Computed values

silicon monovacancy near the interface of Si3N4 with the (111) face of silicon, 7.0 Å into the Si from interface 1, Si coordination 4
functional: HSE
remark: one site in one model; this method missed its lab check
vertical charge transition level above the Si VBM (charge 0 → -1): 0.99 eV
Franck-Condon shift in the final state of the 0 → -1 charge transition: 0.17 eV
vertical charge transition level above the Si VBM (charge -1 → 0): 0.60 eV
Franck-Condon shift in the final state of the -1 → 0 charge transition: 0.22 eV
mass-weighted displacement ΔQ between charge states 0 and -1: 3.0 amu^½ Å

oxygen vacancy (V_O) in the vicinity of the Al2O3/Si(001) interface, interface 2: lower (001) Si face in contact with Al2O3, site 0.5 Å inside a-Al2O3, coordinated by 1 Al + 1 Si
functional: HSE
remark: one site in one model; a metastable level; includes a wider rearrangement of the stack; not converged with the cell's size; a lower structure may be missing; this method missed its lab check; includes rebonding
vertical charge transition level above the Si VBM (charge +2 → +1): 1.02 eV
Franck-Condon shift in the final state of the +2 → +1 charge transition: 0.51 eV
vertical charge transition level above the Si VBM (charge +1 → +2): 0.03 eV
Franck-Condon shift in the final state of the +1 → +2 charge transition: 0.49 eV
mass-weighted displacement ΔQ between charge states +2 and +1: 5.6 amu^½ Å

nitrogen vacancy (V_N) in the vicinity of the Si2N2O/Si(001) interface, at a depth of 0.4 Å in amorphous Si2N2O from interface 1, 3-fold coordinated by Si
functional: HSE
remark: one site in one model; a metastable level; this method missed its lab check
vertical charge transition level above the Si VBM (charge -1 → 0): 0.28 eV
Franck-Condon shift in the final state of the -1 → 0 charge transition: 0.71 eV
mass-weighted displacement ΔQ between charge states 0 and -1: 1.8 amu^½ Å

a Si vacancy near the interface of HfO2/SiO2 on Si(001), 4.4 Å into the Si from interface 1, the upper (001) face of Si against SiO2, at a site bonded to 4 Si
functional: HSE
remark: one site in one model; a metastable level; the defect moves or rebonds away from this site; a nearby site is lower; a lower state of another sort isn't counted; not converged with the cell's size; this method missed its lab check; includes rebonding
vertical charge transition level above the Si VBM (charge +2 → +1): 0.02 eV
mass-weighted displacement ΔQ between charge states +2 and +1: 18.5 amu^½ Å